Calculations on tetragonal Sr5Ge2Sb (I4/mcm) with r2SCAN meta-GGA yield a mean Bader charge (Sr) of 1.27 e, a mean Bader charge (Ge) of -1.92 e and a mean Bader charge (Sb) of -2.19 e.

With r2SCAN meta-GGA, we obtain for tetragonal ScNiRhSi3 (I4/mmm) a mean Bader charge (Sc) of 1.65 e, a mean Bader charge (Ni) of -1.21 e, a mean Bader charge (Rh) of -1.15 e and a mean Bader charge (Si) of 0.23 e.

With r2SCAN meta-GGA, we obtain for TiTa2Mo (P4/mmm) a mean Bader charge (Ti) of 0.92 e, a mean Bader charge (Ta) of -0.12 e and a mean Bader charge (Mo) of -0.69 e.

With r2SCAN meta-GGA, we obtain for cubic NbPtGa (F-43m) a mean Bader charge (Nb) of 1.51 e, a mean Bader charge (Pt) of -1.81 e and a mean Bader charge (Ga) of 0.29 e.

With r2SCAN meta-GGA, we obtain for W2MoMn5B2 (P4/mbm) a mean Bader charge (W) of 0.44 e, a mean Bader charge (Mo) of 0.08 e, a mean Bader charge (Mn) of 0.21 e and a mean Bader charge (B) of -1.00 e.

With r2SCAN meta-GGA, we obtain for orthorhombic LaMn5P3 (Cmcm) a mean Bader charge (La) of 1.55 e, a mean Bader charge (Mn) of 0.53 e and a mean Bader charge (P) of -1.40 e.

With r2SCAN meta-GGA, we obtain for KCuMnSe3 (P21/m) a mean Bader charge (K) of 0.82 e, a mean Bader charge (Cu) of 0.39 e, a mean Bader charge (Mn) of 1.19 e and a mean Bader charge (Se) of -0.80 e.

Calculations on orthorhombic CaSiN2 (calcium silicon nitride) (Pna2_1) with r2SCAN meta-GGA yield a mean Bader charge (Ca) of 1.49 e, a mean Bader charge (Si) of 3.16 e and a mean Bader charge (N) of -2.32 e.

With r²SCAN+U+rVV10, we obtain for tetragonal Ca2CuO2Br2 (I4/mmm) a mean Bader charge (Ca) of 1.57 e, a mean Bader charge (Cu) of 1.08 e, a mean Bader charge (O) of -1.33 e and a mean Bader charge (Br) of -0.78 e.

Calculations on tetragonal LaMgAuGe2 (I-4m2) with r2SCAN meta-GGA yield a mean Bader charge (La) of 1.51 e, a mean Bader charge (Mg) of 1.58 e, a mean Bader charge (Au) of -1.13 e and a mean Bader charge (Ge) of -0.98 e.

Calculations on rhombohedral Pt4GaAl3 (R3) with r2SCAN meta-GGA yield a mean Bader charge (Pt) of -1.82 e, a mean Bader charge (Ga) of 0.78 e and a mean Bader charge (Al) of 2.16 e.

With r2SCAN meta-GGA, we obtain for rhombohedral Y3In4 (R-3) a mean Bader charge (Y) of 1.46 e and a mean Bader charge (In) of -1.09 e.

Calculations on orthorhombic SrMg4Au (Pmma) with r2SCAN meta-GGA yield a mean Bader charge (Sr) of 1.25 e, a mean Bader charge (Mg) of 0.71 e and a mean Bader charge (Au) of -4.09 e.

With r²SCAN+rVV10, we obtain for monoclinic La4CoCl5 (C2/m) a mean Bader charge (La) of 1.49 e, a mean Bader charge (Co) of -1.91 e and a mean Bader charge (Cl) of -0.81 e.

With r2SCAN meta-GGA, we obtain for rhombohedral NaLiHg2F6 (R-3) a mean Bader charge (Na) of 0.89 e, a mean Bader charge (Li) of 0.92 e, a mean Bader charge (Hg) of 1.31 e and a mean Bader charge (F) of -0.74 e.

With r2SCAN meta-GGA, we obtain for monoclinic Rb5AuO (C2/c) a mean Bader charge (Rb) of 0.59 e, a mean Bader charge (Au) of -1.12 e and a mean Bader charge (O) of -1.51 e.

Calculations on orthorhombic CaCuN (Cmcm) with r2SCAN meta-GGA yield a mean Bader charge (Ca) of 1.48 e, a mean Bader charge (Cu) of 0.15 e and a mean Bader charge (N) of -1.64 e.

Calculations on orthorhombic Sr2Cu3P4 (Ibam) with r2SCAN meta-GGA yield a mean Bader charge (Sr) of 1.43 e, a mean Bader charge (Cu) of 0.18 e and a mean Bader charge (P) of -0.85 e.

With r2SCAN meta-GGA, we obtain for orthorhombic CrFe2Ir3 (Cmmm) a mean Bader charge (Cr) of 1.01 e, a mean Bader charge (Fe) of 0.72 e and a mean Bader charge (Ir) of -0.82 e.

Calculations on orthorhombic YRhIr (Imma) with r2SCAN meta-GGA yield a mean Bader charge (Y) of 1.70 e, a mean Bader charge (Rh) of -0.68 e and a mean Bader charge (Ir) of -1.02 e.

Calculations on Sr5(PO4)3Cl (P63/m) with r2SCAN meta-GGA yield a mean Bader charge (Sr) of 1.68 e, a mean Bader charge (P) of 3.86 e, a mean Bader charge (O) of -1.60 e and a mean Bader charge (Cl) of -0.83 e.

Calculations on tetragonal Ba2Pd3PtAs4 (P-4m2) with r2SCAN meta-GGA yield a mean Bader charge (Ba) of 1.30 e, a mean Bader charge (Pd) of -0.32 e, a mean Bader charge (Pt) of -0.59 e and a mean Bader charge (As) of -0.27 e.

With r2SCAN meta-GGA, we obtain for HoRu2SiC (Cmcm) a mean Bader charge (Ho) of 1.78 e, a mean Bader charge (Ru) of -0.42 e, a mean Bader charge (Si) of 0.23 e and a mean Bader charge (C) of -1.17 e.

With r²SCAN+rVV10, we obtain for monoclinic C18H12 (C2/c) a mean Bader charge (C) of -0.04 e and a mean Bader charge (H) of 0.05 e.

With r2SCAN meta-GGA, we obtain for tetragonal Ti2FeNiPt2Al2 (P-4m2) a mean Bader charge (Ti) of 1.49 e, a mean Bader charge (Fe) of -0.55 e, a mean Bader charge (Ni) of -0.78 e, a mean Bader charge (Pt) of -2.63 e and a mean Bader charge (Al) of 1.80 e.

Calculations on rhombohedral RbNiVO4 (R-3) with r²SCAN+U yield a mean Bader charge (Rb) of 0.87 e, a mean Bader charge (Ni) of 1.39 e, a mean Bader charge (V) of 2.26 e and a mean Bader charge (O) of -1.13 e.

With r²SCAN+U, we obtain for monoclinic Rb3PuBr7 (Cm) a mean Bader charge (Rb) of 0.88 e, a mean Bader charge (Pu) of 2.11 e and a mean Bader charge (Br) of -0.68 e.

With r2SCAN meta-GGA, we obtain for hexagonal NbAuZn4 (P6/mmm) a mean Bader charge (Nb) of 0.96 e, a mean Bader charge (Au) of -0.82 e and a mean Bader charge (Zn) of -0.03 e.

With r2SCAN meta-GGA, we obtain for tetragonal AgBiMo2O8 (I-4m2) a mean Bader charge (Ag) of 0.80 e, a mean Bader charge (Bi) of 2.17 e, a mean Bader charge (Mo) of 2.69 e and a mean Bader charge (O) of -1.04 e.

Calculations on CsCl-type CsBr (Pm-3m) with r²SCAN+rVV10 yield a mean Bader charge (Cs) of 0.83 e and a mean Bader charge (Br) of -0.83 e.

With r²SCAN+rVV10, we obtain for tetragonal CaTeSe2 (P4/mmm) a mean Bader charge (Ca) of 1.52 e, a mean Bader charge (Te) of 0.25 e and a mean Bader charge (Se) of -0.89 e.

Calculations on tetragonal CaY2Ge2 (P4/mbm) with r2SCAN meta-GGA yield a mean Bader charge (Ca) of 1.24 e, a mean Bader charge (Y) of 1.37 e and a mean Bader charge (Ge) of -1.85 e.